Calculated properties

SevenNet-l3i5 (machine-learned potential) gives Rb₂LaBiS₄ (P2/m) a formation energy per atom of -1.3 eV atom⁻¹. HSE12s predicts that NbMo₂In₉ (Fmmm) has a DOS near E_F (about ±0.4 eV) of 0.187 states/eV per atom, a spin polarization near E_F of 12.72 %, a largest atomic spin magnetic moment of 1.440 Bohr magnetons and an enthalpy of mixing ΔH_mix from the I4/mmm end members MoIn₃ and NbIn₃ of 4.832 meV/atom. PET-OMat-S+D3(BJ) (machine-learned potential) gives Be₃CdSe₄ (P4̄3m) a V/N of 19 Å^3/atom. hybrid DFT (HSE06) predicts that ordered In₀.₅Ga₀.₅P₀.₅Sb₀.₅ (R3m) (+3.6% [0001] uniaxial strain, lateral dimensions fixed) has a DOS near E_F (about ±0.2 eV) of 0.040 states/eV per atom, a strain energy of 12.84 meV/atom and a tension-positive uniaxial stress of 4.056 GPa. HSE06+D3(BJ) predicts that PbZnBr₂I₂ (C2/m) has a lowest optical-branch frequency at the BZ center (negative for an imaginary mode) of 40.62 cm⁻¹. Stillinger-Weber (force field) predicts that ordered Hg₀.₁₂₅Zn₀.₈₇₅Te (P3m1) has a V/N of 29 Å^3/atom. HISS predicts that Sc3BiAs4O16 (P2) has a calculated band gap of 5.8 eV. r2SCAN+rVV10 gives ZrPt₂SSe₅ (Cm) a V/N of 22 Å^3/atom. DFT (PBEsol) predicts that NaCdPO₄ (I4̄) (under biaxial strain of +1.5% in the (100) plane) (remark: without LO-TO splitting) has an ω_max(Γ) of 991 cm⁻¹. DFT (r2SCAN) predicts that ordered Sn₀.₂₅Si₀.₂₅Ge₀.₅ (P3m1) has a lowest optical-branch frequency at the BZ center (negative for an imaginary mode) of 36.26 cm⁻¹. PET-MAD-S 1.6 (machine-learned potential) predicts that LiCu3TiTe4 (P-43m) (remark: without LO-TO splitting) has an ω_max(Γ) of 311 cm⁻¹. HISS gives InVO₄ (I4₁/a) (constrained to the ScVO₄ lattice) a calculated smallest direct gap of 4.221 eV.